First-principles data

compound & symmetry & system & theory & remark & result & expt. \\
\hline
Sc2In3Al2N7 & R3m & +1.5% uniaxial strain along [0001] & PET-OMat-S (machine-learned potential) & - & volume per atom 11 Å³ per atom & - \\
Ni3IrSi8 & P4/mmm, #123 & - & LDA (VWN) & - & DOS near E_F (about ±0.4 eV) 0.204 states/eV per atom & - \\
GaMnCu2Te4 & I-4, #82 & - & DFT-r2SCAN & - & DOS near E_F (about ±0.2 eV) 0.300 states/eV per atom; spin polarisation near the Fermi level 94.72 %; largest local spin magnetic moment μ_spin 4.063 μ_B & - \\
Sn5Ge & F222, #22 & -3% biaxial strain in the (001) plane & PET-OMAD-S (machine-learned potential) & - & strain energy 12.40 meV/atom; ⟨σ_∥⟩ (tension positive) -2.691 GPa & - \\
Sc2InN3 & P-3m1, #164 & - & DFT-PBE & - & volume per atom 12 Å³ per atom & - \\
In4CdAs4S & R3m, #160 & +1% biaxial strain in the (10-10) plane & SevenNet-0 (machine-learned potential) & - & strain energy 1.128 meV/atom; ⟨σ_∥⟩ (tension positive) 0.621 GPa & - \\
Pb3Zr2TiO9 & Pm & +1% biaxial strain in the (001) plane & HSEsol & - & calculated energy gap 3.7 eV & - \\
TaMoB4 & P-6m2 & - & PET-OMat-S (machine-learned potential) & - & frequency of the lowest Γ-point optical mode (negative values denote imaginary frequencies) 102.2 cm⁻¹ & - \\
In8CdAu & C222, #21 & - & DFT-PBEsol & - & ΔH_f 0.0 eV atom⁻¹ & - \\
VTa3S10 & Pm, #6 & - & DFT (LDA) & doubtful: it includes the strain energy of another functional's geometry & ΔH_f -0.7 eV atom⁻¹ & - \\
AlLuO3 & Imma, #74 & - & DFT-PBEsol & - & hole effective mass (harmonic mean over directions) 1.121 m0 & - \\
HfSSe & - & 2D sheet, on the lattice of MoSSe & DFT-PBEsol & - & DOS near E_F (about ±0.2 eV) 0.459 states/eV per atom & - \\
WSiC2 & Pmn2_1, #31 & - & DFT-PBEsol & - & length of lattice vector a 3.083 Å; b 6.635 Å; unit-cell edge length c 4.490 Å; D_calc 8.532 g/cm^3; ⟨d_NN⟩ 1.908 Å; minimum first-shell coordination distance d_min of C 1.875 Å & - \\
gamma-ZrH & P4_2/mmc, #131 & - & DFT-r2SCAN & - & DOS near E_F (about ±0.2 eV) 0.469 states/eV per atom; Fermi-surface average of v_F 3.899 10⁵ m/s & - \\
Pd2LaSi2 & I4/mmm, #139 & - & DFT-PBE & - & DOS near E_F (about ±0.2 eV) 0.519 states/eV per atom & - \\
NiPt & R-3m & spins ferromagnetic & DFT-PBEsol & - & volume per atom 13 Å³ per atom & - \\
Ga2PdLi & Fm-3m, #225 & +1.6% biaxial strain in the (001) plane & PET-MAD-S 1.6 (machine-learned potential) & without LO-TO splitting & highest Γ-point phonon frequency 362 cm⁻¹ & - \\
FeNiO2 & R-3m & - & PET-OMat-S (machine-learned potential) & - & volume per atom 10 Å³ per atom & - \\
GaInY2O6 & P-6m2, #187 & - & GW (G0W0@PBE) & - & calculated energy gap 3.8 eV & - \\
ZnCdMgO3 & P3m1, #156 & +1% biaxial strain in the (11-20) plane & DFT-PBEsol & doubtful & static dielectric constant ε_0 20 & - \\
reidite (ZrSiO4) & I41/a & - & PBE0@PBE & - & calculated energy gap 7.2 eV & ZrSiO4 (phase not stated): band gap = 6.5 eV (approximate) \\
Ru2MoNb & P4/mmm, #123 & +1.5% biaxial strain in the (100) plane, other dimensions held & DFT-PBEsol & without LO-TO splitting & highest Γ-point phonon frequency 193 cm⁻¹ & - \\
Pb3Sn2Si3 & P3m1, #156 & - & DFT (LDA) & - & D_calc 6.583 g/cm^3; ⟨d_NN⟩ 2.622 Å; length of lattice vector a 4.358 Å; unit-cell edge length c 14.47 Å; average of the 4 shortest interatomic distances from the Pb site 2.711 Å & - \\
Mn2SSe & P3m1, #156 & - & DFT-HSE06 & - & largest local spin magnetic moment μ_spin 4.523 μ_B & - \\
AuYK2Cl6 & Fm-3m, #225 & - & WC & doubtful: it includes the strain energy of another functional's geometry & ΔH_f -1.8 eV atom⁻¹ & - \\
Zn2SSe & P-4m2 & +1.5% biaxial strain in the (001) plane & Stillinger-Weber (force field) & - & strain energy 2.992 meV/atom; ⟨σ_∥⟩ (tension positive) 1.477 GPa & - \\
AlInFe2Sc4 & Pmmm, #47 & - & PW91 & - & DOS near E_F (about ±0.2 eV) 0.374 states/eV per atom & - \\
TiZrSr2O6 & Amm2, #38 & at 4 GPa & LDA+U & doubtful & m_e* 2.09 m0 & - \\
ReMo2WS8 & P-6m2, #187 & - & optB88-vdW & - & calculated energy gap 0.0 eV & - \\
Ti3SrBa2O9 & P4mm, #99 & -0.8% biaxial strain in the (001) plane & revPBE & - & m_e* 0.65 m0 & - \\
Ga4PAs2Sb & Pm, #6 & -2.4% biaxial strain in the (001) plane & DFT-PBE & - & strain energy 12.28 meV/atom; ⟨σ_∥⟩ (tension positive) -3.325 GPa & - \\
CdPbSeTe & R3m, #160 & - & PET-MAD-S 1.6 (machine-learned potential) & without LO-TO splitting & highest Γ-point phonon frequency 135 cm⁻¹ & - \\